When Ca4Li7Al (P2/m) is calculated with GGA-PBEsol (remark: doubtful), the alloy formation enthalpy from the Fd-3m parent compounds CaAl2 and CaLi2 is 2.722 meV atom⁻¹.